DFT results

Compound & Case & Method & Remark & Equilibrium defect charge at E$_F$ − E$_V$ = 0, referenced to the 4H-SiC valence band [e] & Most stable charge state when E$_F$ lies at the CBM of 4H-SiC [e] \\
\hline
oxygen vacancy close to the interface between SiO$_2$ and the polar faces of 4H-SiC (model 3) & 3.2 Å deep in amorphous SiO$_2$ measured from interface 1, SiO$_2$ on the (0001) Si face of 4H-SiC, site bonded to 2 Si atoms & HISS & one site in one model; shallow levels aren't counted & 2 & 0.00 \\